Computed values

Crystal & Space group & Theory & n (λ = 589 nm, E at 26° to a) & Principal refractive index at 589 nm (axis inclined 43° to c) & Refractive index n along [010] at λ = 589 nm \\
\hline
LaBeTiN$_{3}$ & P2$_{1}$/m & r²SCAN shifted to the HSE06 gap & 3.11 & 3.38 & 3.56 \\